Calculated properties

At the r2SCAN level, the Mössbauer signal from 119Sn nuclei in skutterudite Sn3Ir2Se3 in R-3, No. 148 shows an average Mössbauer isomer shift (IS) referenced to CaSnO3 or SnO2 of 2.11 mm/s.
At the r2SCAN level, the Mössbauer signal from 119Sn nuclei in Au1 Fr3 Sn4 in Pmmn, No. 59 shows an average Mössbauer isomer shift (IS) referenced to CaSnO3 or SnO2 of 2.32 mm/s.
According to r2SCAN, the 119Sn Mössbauer spectrum of Ca3Rh6Sn5 in Pmmn has an average Mössbauer isomer shift (IS) referenced to CaSnO3 or SnO2 of 1.79 mm/s.
According to r2SCAN, the Mössbauer signal from 119Sn nuclei in Pd2 Rh1 Sn4 in R-3m, No. 166 has an average Mössbauer isomer shift (IS) referenced to CaSnO3 or SnO2 of 2.03 mm/s.